DFT results

* Al (space group Fm-3m), free-standing 1.27 nm diameter [100] nanowire, 32 atoms per repeat: DFT-r2SCAN mean change in bond length on relaxing from the ideal cut -0.6 %, largest distance between nuclei across the wire 11.4 Å
* neutral Na atom interacting with a neutral Y atom in vacuum, lowest electronic state found, head-on collision, by centre-of-mass energy: scalar-relativistic Hartree-Fock (remark: not checked against measurements) distance of closest approach (at 1 eV) 2.493 Å, distance of closest approach (at 3 eV) 2.056 Å, distance of closest approach (at 10 eV) 1.638 Å, distance of closest approach (at 30 eV) 1.306 Å, distance of closest approach (at 100 eV) 0.955 Å, distance of closest approach (at 300 eV) 0.701 Å
* amorphous InGaZnO4 (a-InGaZnO4), In atom (bonded to 5 O; 3.49 Å from the defect) at an O vacancy (charge +2; the missing O was bonded to 2 Ga and 1 Zn; nearest metals Zn at 1.6 Å, Ga at 2.3 Å, Ga at 2.3 Å, Ga at 2.6 Å and Ga at 3.2 Å): HSE06 on r2SCAN geometries (remark: such values missed their lab check, which had only other elements; a learned potential made the glass) quadrupole coupling C_Q of ¹¹⁵In 155 MHz
* amorphous In-Ga-Zn-O (In:Ga:Zn = 5:1:3), O atom (bonded to 1 In and 3 Zn at 2.04 to 2.12 Å), defect-free, quenched sample 3: DFT-r2SCAN (remark: such values missed their lab check; a learned potential made the glass) quadrupole coupling C_Q of ¹⁷O 2.17 MHz, field-gradient asymmetry η 0.57